Computed values

When LuOSe (space group C2/m, monoclinic) is calculated with r2SCAN meta-GGA, the formation energy from the elements is -2.60 eV/atom.
When Sc4MgAg3 (space group Pmmm, orthorhombic) is calculated with r2SCAN meta-GGA, the formation energy from the elements is -0.20 eV/atom.
We ran r2SCAN+rVV10 on Sn5PoTe4 (space group R3m, rhombohedral) and found that its formation energy from the elements is -0.26 eV/atom.
When In3AlGeSiAs4 (space group Cm, monoclinic) is calculated with r2SCAN+rVV10, the formation energy from the elements is -0.29 eV/atom.
We ran r2SCAN+rVV10 on K2PrSbS4 (space group P-1, triclinic) and found that its formation energy from the elements is -1.48 eV/atom.
We ran r2SCAN meta-GGA on Sc3CO2 (space group Immm) and found that its formation energy from the elements is -2.56 eV/atom.
We ran r2SCAN meta-GGA on Ga2GeO5 (space group Pnma, orthorhombic) and found that its formation energy from the elements is -1.95 eV/atom.
We ran r2SCAN meta-GGA on BeNb2O4 (space group P63/mmc) and found that its formation energy from the elements is -2.58 eV/atom.